First-principles data

r2SCAN gives Sr2Ni3RhSb4 (P-4m2) an interband ε_2 at 3 eV of 7.4 and an interband ε_2 at 5 eV of 7.3. r2SCAN predicts that Y6Ge2AsS3 (C2/m) has an interband ε_2 at 0.5 eV of 1.3, an interband ε_2 at 0.75 eV of 2.5, an interband ε_2 at 1 eV of 5.5, an interband ε_2 at 1.25 eV of 8.1, an interband ε_2 at 1.5 eV of 9.5 and an interband ε_2 at 2 eV of 8.7.